First-principles data

monoclinic C8H6O5Zn [C2/c] by r²SCAN and r²SCAN+rVV10 → ion-clamped dielectric constant 2.91, ε0 − ε∞ 2.16, refractive index 1.71, birefringence 0.338, below-gap reflectance 0.068, αel 18.4 Å³ per formula unit
luzonite-type InGa3P4 [P-43m] by HSE06 → ion-clamped dielectric constant 9.04, refractive index 3.01, birefringence 0.000, below-gap reflectance 0.251, αel 30.0 Å³ per formula unit
orthorhombic F4Ir [Fdd2] by HSE06 → ion-clamped dielectric constant 2.96, refractive index 1.72, birefringence 0.153, below-gap reflectance 0.070, αel 6.04 Å³ per formula unit
orthorhombic MgS2Zn [Pna2_1] by r2SCAN → ion-clamped dielectric constant 4.49, ε0 − ε∞ 2.88, refractive index 2.12, birefringence 0.022, below-gap reflectance 0.129, αel 10.8 Å³ per formula unit
orthorhombic Bi3CuS6Sr [Pmc2_1] by r2SCAN → ion-clamped dielectric constant 10.4, ε0 − ε∞ 65.9, refractive index 3.22, birefringence 0.466, below-gap reflectance 0.277, αel 47.7 Å³ per formula unit
PtS2 [R-3m] by HSE06 → ion-clamped dielectric constant 8.79, refractive index 2.96, birefringence 1.437, below-gap reflectance 0.246, αel 11.5 Å³ per formula unit
monoclinic Mo3O12Rb2Th [C2/c] by HSE06 → ion-clamped dielectric constant 3.19, refractive index 1.79, birefringence 0.087, below-gap reflectance 0.080, αel 30.0 Å³ per formula unit
rhombohedral O8Sr3V2 [R-3m] by HSE06 → ion-clamped dielectric constant 3.45, refractive index 1.86, birefringence 0.019, below-gap reflectance 0.090, αel 19.6 Å³ per formula unit
Sc2AlMoO6 [R3] by r²SCAN+U and HSE06 → ion-clamped dielectric constant 4.38, ε0 − ε∞ 9.84, refractive index 2.09, birefringence 0.060, below-gap reflectance 0.125, αel 13.7 Å³ per formula unit
monoclinic O8P2VZr [C2/m] by r²SCAN+U and HSE06 → ion-clamped dielectric constant 3.29, ε0 − ε∞ 6.11, refractive index 1.81, birefringence 0.119, below-gap reflectance 0.084, αel 14.8 Å³ per formula unit
tetragonal MgO20Ru4Sr10 [I4/m] by r²SCAN and HSE06 → ion-clamped dielectric constant 15.7, ε0 − ε∞ 16.0, refractive index 3.96, birefringence 2.504, below-gap reflectance 0.356, αel 95.0 Å³ per formula unit
tetragonal CaMg6O8V [P4/mmm] by r²SCAN+U and HSE06 → ion-clamped dielectric constant 3.35, ε0 − ε∞ 8.72, refractive index 1.83, birefringence 0.049, below-gap reflectance 0.086, αel 16.9 Å³ per formula unit
monoclinic CaFeLaMoO6 [Pc] by HSE06 → ion-clamped dielectric constant 6.64, refractive index 2.58, birefringence 0.163, below-gap reflectance 0.194, αel 19.0 Å³ per formula unit
zinc-blende BePo [F-43m] by r2SCAN → ion-clamped dielectric constant 8.37, ε0 − ε∞ 1.36, refractive index 2.89, birefringence 0.000, below-gap reflectance 0.237, αel 8.58 Å³ per formula unit
triclinic FeP4Si4 [P1] by HSE06 → ion-clamped dielectric constant 13.0, refractive index 3.61, birefringence 0.159, below-gap reflectance 0.320, αel 27.4 Å³ per formula unit
litidionite (CuKNaO10Si4) by r²SCAN and HSE06 → ion-clamped dielectric constant 2.44, ε0 − ε∞ 3.26, refractive index 1.56, birefringence 0.051, below-gap reflectance 0.048, αel 17.7 Å³ per formula unit [expt.: refractive index = 1.574 (litidionite, triclinic, at 589 nm, single value)]
Ni(SO4)2 [C2/m] by r²SCAN+U+rVV10 and PBEsol+U → ion-clamped dielectric constant 7.46, ε0 − ε∞ 5.07, refractive index 2.73, birefringence 2.231, below-gap reflectance 0.215, αel 21.9 Å³ per formula unit
Rb2Zn3O4 [C2/c] by r2SCAN → ion-clamped dielectric constant 3.59, ε0 − ε∞ 5.95, refractive index 1.90, birefringence 0.040, below-gap reflectance 0.096, αel 15.4 Å³ per formula unit
rhombohedral BaCN2 [R-3c] by r2SCAN (remark: has imaginary modes) → ion-clamped dielectric constant 3.15, refractive index 1.78, birefringence 0.265, below-gap reflectance 0.078, αel 7.99 Å³ per formula unit, maximum polar LO phonon wavenumber 2090 cm⁻¹
cubic O2Po [Fm-3m] by HSE06 → ion-clamped dielectric constant 7.03, refractive index 2.65, birefringence 0.000, below-gap reflectance 0.205, αel 6.46 Å³ per formula unit
orthorhombic PbSe [Cmcm] by HSE06 → ion-clamped dielectric constant 14.6, refractive index 3.82, birefringence 0.854, below-gap reflectance 0.342, αel 11.1 Å³ per formula unit [expt.: PbSe (Fm-3m): refractive index = 4.49 (at 25000 nm); PbSe (rock-salt, Fm-3m): electronic permittivity = 25.2]
BaGa2As2O7 [R32] by HSE06 → ion-clamped dielectric constant 2.93, refractive index 1.71, birefringence 0.088, below-gap reflectance 0.069, αel 19.4 Å³ per formula unit
minrecordite (C2CaO6Zn) by HSE06 → ion-clamped dielectric constant 2.80, refractive index 1.67, birefringence 0.189, below-gap reflectance 0.063, αel 9.57 Å³ per formula unit [expt.: refractive index = 1.75 (minrecordite, at 589 nm, in the basal plane)]
CH3LaO7S [P43] by r²SCAN and r²SCAN+rVV10 → ion-clamped dielectric constant 2.80, ε0 − ε∞ 5.57, refractive index 1.67, birefringence 0.018, below-gap reflectance 0.064, αel 12.7 Å³ per formula unit
trigonal GaGeO3 [P-31m] by HSE06 → ion-clamped dielectric constant 3.54, refractive index 1.88, birefringence 0.064, below-gap reflectance 0.093, αel 6.80 Å³ per formula unit
orthorhombic BaO3Ti [C222_1] by r2SCAN (remark: has imaginary modes) → ion-clamped dielectric constant 5.17, refractive index 2.27, birefringence 0.119, below-gap reflectance 0.151, αel 9.25 Å³ per formula unit, maximum polar LO phonon wavenumber 780 cm⁻¹ [expt.: BaO3Ti (P4mm): electronic permittivity = 5.8 (square of refractive index), refractive index = 2.365 (at 546 nm), size of the birefringence = 0.07 (single crystal)]
SrVAsO6 [P-31c] by HSE06 → ion-clamped dielectric constant 4.13, refractive index 2.03, birefringence 0.386, below-gap reflectance 0.116, αel 13.9 Å³ per formula unit
BiZn2IrO8 [Cmmm] by HSE06 → ion-clamped dielectric constant 8.70, refractive index 2.95, birefringence 0.806, below-gap reflectance 0.244, αel 23.8 Å³ per formula unit
orthorhombic Ge3O8Sn [Immm] by HSE06 → ion-clamped dielectric constant 3.92, refractive index 1.98, birefringence 0.090, below-gap reflectance 0.108, αel 14.1 Å³ per formula unit
La2MgRhO6 [P21/c] by HSE06 → ion-clamped dielectric constant 5.23, refractive index 2.29, birefringence 0.091, below-gap reflectance 0.153, αel 17.2 Å³ per formula unit
triclinic FSe2 [P1] by r²SCAN and r²SCAN+rVV10 → ion-clamped dielectric constant 7.23, ε0 − ε∞ 5.88, refractive index 2.69, birefringence 1.419, below-gap reflectance 0.210, αel 10.7 Å³ per formula unit
CaFe2O4-type BaGd2O4 by PBEsol → ion-clamped dielectric constant 4.73, ε0 − ε∞ 17.3, refractive index 2.17, birefringence 0.051, below-gap reflectance 0.137, αel 14.6 Å³ per formula unit